{"compound": "initially bare Ge(100), with buckled dimers (p(2×2)), after adsorbing 12.5 Br per nm²", "system": "1.28 nm² cell", "method": "rev-vdW-DF2//r2SCAN+rVV10", "remark": "a rebuilt layer, which a real surface needn't reach; r2SCAN+rVV10 missed its lab check on level shifts", "vacuum-level shift ΔE_vac from the unmodified surface, with the slab-interior potential as reference [eV]": 1.29}
{"compound": "single layer of MoS2 in which 2.9 S per nm² have been exchanged for O", "system": "1.40 nm² slab cell", "method": "r2SCAN+rVV10", "vacuum-level shift ΔE_vac from the unmodified surface, with the slab-interior potential as reference [eV]": 0.29}
{"compound": "α-cristobalite SiO2(101) with 4.9 single silanols per nm², after replacing 3.7 OH per nm² by F", "system": "1.63 nm² cell", "method": "rev-vdW-DF2//r2SCAN+rVV10", "vacuum-level shift ΔE_vac from the unmodified surface, with the slab-interior potential as reference [eV]": 0.65}
{"compound": "initially bare α-Al2O3(0001), after adsorbing 7.3 HBr per nm²", "system": "1.37 nm² cell", "method": "rev-vdW-DF2//r2SCAN+rVV10", "remark": "a rebuilt layer, which a real surface needn't reach", "vacuum-level shift ΔE_vac from the unmodified surface, with the slab-interior potential as reference [eV]": 2.15}
{"compound": "a rearranged form of bare β-Ga2O3(010), after adsorbing 5.1 HBr per nm²", "system": "1.37 nm² cell", "method": "HSE06//r2SCAN+rVV10", "remark": "a rebuilt layer, which a real surface needn't reach", "vacuum-level shift ΔE_vac from the unmodified surface, with the slab-interior potential as reference [eV]": -0.47}
{"compound": "initially bare a-HfO2 after replacement of 7.5 O/nm² with Cl (2 Cl per O replaced)", "system": "1.20 nm² slab cell", "method": "RPBE//r2SCAN+rVV10", "remark": "a rebuilt layer, which a real surface needn't reach; one patch of a glass that a learned potential made; the slab may be too thin", "vacuum-level shift ΔE_vac from the unmodified surface, with the slab-interior potential as reference [eV]": 2.08}
{"compound": "partially I-substituted Si(111):H (one H per top Si atom, 2.6 H nm⁻² exchanged for I)", "system": "1.15 nm² slab cell", "method": "HSE06//r2SCAN+rVV10", "remark": "r2SCAN+rVV10 missed its lab check on level shifts", "vacuum-level shift ΔE_vac from the unmodified surface, with the slab-interior potential as reference [eV]": 0.44}
{"compound": "initially clean monoclinic ZrO2(-111) with 6.8 HBr per nm² adsorbed", "system": "1.33 nm² slab cell", "method": "HSE06//r2SCAN+rVV10", "remark": "a rebuilt layer, which a real surface needn't reach", "vacuum-level shift ΔE_vac from the unmodified surface, with the slab-interior potential as reference [eV]": 1.68}
{"compound": "HF/hydroxylated In2O3(111) (bixbyite, 4.5 HF per nm² adsorbed on a surface with 3.4 bridging OH per nm²)", "system": "1.78 nm² slab cell", "method": "r2SCAN+rVV10", "remark": "a rebuilt layer, which a real surface needn't reach", "vacuum-level shift ΔE_vac from the unmodified surface, with the slab-interior potential as reference [eV]": 1.23}
{"compound": "Si0.5Ge0.5(100)-(2×1) precovered with 1 ML H (one per dimer atom), after adsorptive uptake of 13.1 O/nm²", "system": "1.23 nm² slab cell", "method": "r2SCAN+rVV10", "remark": "a rebuilt layer, which a real surface needn't reach; one random arrangement of the alloy; this method missed its lab check on level shifts", "vacuum-level shift ΔE_vac from the unmodified surface, with the slab-interior potential as reference [eV]": 0.24}
{"compound": "rearranged model of amorphous InGaZnO4 with OH termination in which bromine replaces 3.4 OH groups per square nanometer", "system": "1.16 nm² slab cell", "method": "r2SCAN+rVV10", "remark": "a rebuilt layer, which a real surface needn't reach; one patch of a glass that a learned potential made", "vacuum-level shift ΔE_vac from the unmodified surface, with the slab-interior potential as reference [eV]": 0.71}
{"compound": "initially bare AlN(10-10), after adsorbing 2.2 HF per nm²", "system": "0.93 nm² cell", "method": "rev-vdW-DF2//r2SCAN+rVV10", "vacuum-level shift ΔE_vac from the unmodified surface, with the slab-interior potential as reference [eV]": 0.77}
{"compound": "fluorinated wurtzite-type ZnO(10-10) (restructured, F-bearing) after a surface HF uptake of 4.5 molecules/nm²", "system": "1.34 nm² slab cell", "method": "RPBE//r2SCAN+rVV10", "remark": "a rebuilt layer, which a real surface needn't reach", "vacuum-level shift ΔE_vac from the unmodified surface, with the slab-interior potential as reference [eV]": -0.48}
{"compound": "initially bare bixbyite Y2O3(111), after adsorbing 9.3 HCl per nm²", "system": "1.94 nm² cell", "method": "RPBE//r2SCAN+rVV10", "remark": "a rebuilt layer, which a real surface needn't reach", "vacuum-level shift ΔE_vac from the unmodified surface, with the slab-interior potential as reference [eV]": 1.94}
{"compound": "rearranged form of bare β-Si3N4(0001), after replacing 2 N by 3 O at 2.0 places per nm²", "system": "1.50 nm² slab cell", "method": "rev-vdW-DF2//r2SCAN+rVV10", "remark": "a rebuilt layer, which a real surface needn't reach", "vacuum-level shift ΔE_vac from the unmodified surface, with the slab-interior potential as reference [eV]": 0.29}
{"compound": "initially clean GaN(10-10) with 9.1 adsorbed HCl molecules per nm²", "system": "0.99 nm² slab cell", "method": "HSE06//r2SCAN+rVV10", "remark": "a rebuilt layer, which a real surface needn't reach", "vacuum-level shift ΔE_vac from the unmodified surface, with the slab-interior potential as reference [eV]": 2.63}
{"compound": "fluorinated rutile SnO2(110), with 4.7 terminal F and 4.7 bridging F per nm², after adsorbing 3.1 HF per nm²", "system": "1.29 nm² cell", "method": "rev-vdW-DF2//r2SCAN+rVV10", "remark": "a rebuilt layer, which a real surface needn't reach; sensitive to the slab's thickness", "vacuum-level shift ΔE_vac from the unmodified surface, with the slab-interior potential as reference [eV]": -0.08}
{"compound": "H-covered InP(110) at a coverage of 12.2 H atoms/nm², starting from the clean surface", "system": "1.47 nm² slab cell", "method": "RPBE//r2SCAN+rVV10", "remark": "a rebuilt layer, which a real surface needn't reach; r2SCAN+rVV10 missed its lab check on level shifts", "vacuum-level shift ΔE_vac from the unmodified surface, with the slab-interior potential as reference [eV]": -0.42}
{"compound": "rearranged surface-fluorinated rutile TiO2(110) slab (terminal F_t and bridging F_br) with HF adsorbed at an areal density of 5.2 nm⁻²", "system": "1.15 nm² slab cell", "method": "RPBE//r2SCAN+rVV10", "remark": "a rebuilt layer, which a real surface needn't reach; sensitive to the slab's thickness", "vacuum-level shift ΔE_vac from the unmodified surface, with the slab-interior potential as reference [eV]": -0.04}
{"compound": "initially clean (100) surface of MgO after 2.8 O per nm² have each been replaced by 2 Br", "system": "1.41 nm² slab cell", "method": "rev-vdW-DF2//r2SCAN+rVV10", "remark": "a rebuilt layer, which a real surface needn't reach", "vacuum-level shift ΔE_vac from the unmodified surface, with the slab-interior potential as reference [eV]": 2.19}